Calculations on interstitial H near SiO<sub>2</sub> on Si-strained Si<sub>0.5</sub>Ge<sub>0.5</sub>(001) (5.4 Å into the amorphous SiO2 from interface 1, bonded to 1 O at charge +1, bonded to 1 Si at charge -1) with HISS (remark: one site in one model; one charge is only metastable; its depth differs with its charge; the same calculation in HSE06 missed its lab check) yield a transition level above valence band of Si0.5Ge0.5 (+1/0) of 1.06 eV.